Computed values

* Au2NbVS4 (P-6m2): DFT-r2SCAN nearest-neighbour bond length d(Au–S) 2.32 Å, nearest-neighbour bond length d(V–S) 2.38 Å, nearest-neighbour bond length d(Nb–S) 2.46 Å
* La2Pt3 (Cmce): DFT-r2SCAN first-neighbor distance r(Pt–Pt) 2.73 Å, nearest-neighbour bond length d(La–Pt) 3.01 Å
* MoPd3Pt3 (P6_3/m): DFT-r2SCAN nearest-neighbour bond length d(Mo–Pd) 2.73 Å, nearest-neighbour bond length d(Pd–Pt) 2.74 Å
* HgInUBr6 (P-31c): r²SCAN+U nearest-neighbour bond length d(U–Br) 2.71 Å, nearest-neighbour bond length d(In–Br) 3.24 Å, nearest-neighbour bond length d(Hg–Br) 3.55 Å
* Hf3ZnIn2 (P4/mmm): DFT-r2SCAN nearest-neighbour bond length d(Hf–Zn) 2.87 Å, first-neighbor distance r(Hf–Hf) 3.08 Å, first-neighbor distance r(In–In) 3.08 Å
* ScAgSi (P2_1/m): DFT-r2SCAN nearest-neighbour bond length d(Ag–Si) 2.56 Å, nearest-neighbour bond length d(Sc–Si) 2.74 Å
* C9H10BrIO (P-1): r²SCAN+rVV10 nearest-neighbour bond length d(C–H) 1.08 Å, first-neighbor distance r(C–C) 1.38 Å, nearest-neighbour bond length d(C–O) 1.43 Å, nearest-neighbour bond length d(O–I) 2.07 Å, nearest-neighbour bond length d(I–Br) 2.71 Å
* CsCdInBr4 (P2_1/m): r²SCAN+rVV10 nearest-neighbour bond length d(Cd–Br) 2.57 Å, nearest-neighbour bond length d(In–Br) 3.03 Å, nearest-neighbour bond length d(Cs–Br) 3.56 Å
* Bi2F7 (P2_1/m): r²SCAN+rVV10 nearest-neighbour bond length d(Bi–F) 2.00 Å
* Tm2CrS4 (Pca2_1): DFT-r2SCAN nearest-neighbour bond length d(Cr–S) 2.43 Å, nearest-neighbour bond length d(Tm–S) 2.62 Å
* K3PrDy2S6 (C2/m): r²SCAN+rVV10 nearest-neighbour bond length d(Dy–S) 2.76 Å, nearest-neighbour bond length d(Pr–S) 2.86 Å, nearest-neighbour bond length d(K–S) 3.12 Å
* C18H6F18N2 (P-1): r²SCAN+rVV10 nearest-neighbour bond length d(C–H) 1.08 Å, nearest-neighbour bond length d(C–F) 1.33 Å, nearest-neighbour bond length d(C–N) 1.33 Å, first-neighbor distance r(C–C) 1.38 Å
* CsLiNpO3 (Cmcm): r²SCAN+U nearest-neighbour bond length d(Li–O) 1.92 Å, nearest-neighbour bond length d(Np–O) 2.27 Å, nearest-neighbour bond length d(Cs–O) 3.22 Å
* CaAu2Sn2 (C2/m): DFT-r2SCAN nearest-neighbour bond length d(Au–Sn) 2.72 Å, nearest-neighbour bond length d(Ca–Au) 3.28 Å
* Na3Sr(CO3)(PO4) (P21): DFT-r2SCAN nearest-neighbour bond length d(C–O) 1.28 Å, nearest-neighbour bond length d(P–O) 1.54 Å, nearest-neighbour bond length d(Na–O) 2.25 Å, nearest-neighbour bond length d(Sr–O) 2.49 Å
* monoclinic ScOF (P21/c): DFT-r2SCAN nearest-neighbour bond length d(Sc–O) 2.07 Å, nearest-neighbour bond length d(Sc–F) 2.13 Å
* YAlB4 (Cmmm): DFT-r2SCAN first-neighbor distance r(B–B) 1.72 Å, nearest-neighbour bond length d(Al–B) 2.30 Å, nearest-neighbour bond length d(Y–B) 2.64 Å
* HgIn3Br3 (R-3): r²SCAN+rVV10 nearest-neighbour bond length d(In–Br) 3.00 Å, nearest-neighbour bond length d(Hg–In) 3.17 Å
* Ba3Ca4 (I4/mmm): DFT-r2SCAN first-neighbor distance r(Ca–Ca) 3.81 Å, nearest-neighbour bond length d(Ba–Ca) 4.17 Å
* Ca2NiGa (R3m): r²SCAN+rVV10 nearest-neighbour bond length d(Ni–Ga) 2.38 Å, nearest-neighbour bond length d(Ca–Ga) 3.04 Å, nearest-neighbour bond length d(Ca–Ni) 3.04 Å
* Cu3Au (P63/mmc): DFT-r2SCAN first-neighbor distance r(Cu–Cu) 2.55 Å, nearest-neighbour bond length d(Cu–Au) 2.64 Å
* Rb5AuI4 (I4/mmm): r²SCAN+rVV10 nearest-neighbour bond length d(Rb–Au) 3.49 Å, nearest-neighbour bond length d(Rb–I) 3.58 Å
* FeSb (Pmma): r²SCAN+rVV10 nearest-neighbour bond length d(Fe–Sb) 2.53 Å, first-neighbor distance r(Fe–Fe) 2.54 Å
* Zn3Sb2 (C2/m): r²SCAN+rVV10 first-neighbor distance r(Zn–Zn) 2.54 Å, nearest-neighbour bond length d(Zn–Sb) 2.57 Å
* Na2Se2 (P-62m): r²SCAN+rVV10 first-neighbor distance r(Se–Se) 2.42 Å, nearest-neighbour bond length d(Na–Se) 2.96 Å
* RaBrCl (Pnma): r²SCAN+rVV10 nearest-neighbour bond length d(Ra–Cl) 3.17 Å, nearest-neighbour bond length d(Ra–Br) 3.45 Å
* W2Co3Ni3 (R32): DFT-r2SCAN nearest-neighbour bond length d(Co–Ni) 2.30 Å, nearest-neighbour bond length d(W–Co) 2.50 Å
* Ti4Sb (Imma): DFT-r2SCAN first-neighbor distance r(Ti–Ti) 2.66 Å, nearest-neighbour bond length d(Ti–Sb) 2.79 Å
* CaSnCl4 (C2/m): r²SCAN+rVV10 nearest-neighbour bond length d(Ca–Cl) 2.73 Å, nearest-neighbour bond length d(Sn–Cl) 2.84 Å
* RbPtH2Cl8 (P-1): r²SCAN+rVV10 nearest-neighbour bond length d(H–Cl) 1.32 Å, nearest-neighbour bond length d(Pt–Cl) 2.31 Å, nearest-neighbour bond length d(Rb–Cl) 3.31 Å
* LuCoSn (Pnma): DFT-r2SCAN nearest-neighbour bond length d(Co–Sn) 2.61 Å, nearest-neighbour bond length d(Lu–Co) 2.88 Å
* Ba2PdSn3 (Fmmm): DFT-r2SCAN nearest-neighbour bond length d(Pd–Sn) 2.64 Å, nearest-neighbour bond length d(Ba–Sn) 3.69 Å